DFT results

r2SCAN gives a Ga atom (bonded to 4 O at 1.81 to 1.87 Å) (the lower in coupling of 2 such) in amorphous InGaZnO4 (defect-free, quenched sample 5) (remark: such values missed their lab check; a learned potential made the glass) a quadrupole interaction constant C_Q of the ⁷¹Ga nucleus of 14.9 MHz and an asymmetry parameter of the nuclear quadrupole interaction of 0.36.